First-principles data

1. TaWAl6 in Cmmm: r²SCAN electrical resistivity at 300 K 37.7 uOhm cm
2. trigonal GaBP2 in P3m1: PBEsol C33 310.9 GPa, C44 66.13 GPa, isotropic Poisson ratio (VRH) 0.207, empirically predicted hardness H_V 12.32 GPa, longitudinal wave speed c_L in a polycrystal 7.619 km s⁻¹, shear sound speed (polycrystalline) 4.630 km s⁻¹